Calculated properties

monoclinic HfO2, Sn_Hf–Al_Hf pair, charge 0, spin 1/2, about C1 symmetry, nucleus: Sn with 7 O at 2.03 to 2.37 Å, part of the defect, 2.28 Å from the atom with the most spin by HSE06 (remark: a lower, rearranged state exists) → net spin on the atom (in its Voronoi cell) -0.005 electrons, net s spin on the atom (in its PAW sphere) -0.002 electrons, net p spin on the atom (in its PAW sphere) -0.004 electrons, net d spin on the atom (in its PAW sphere) -0.003 electrons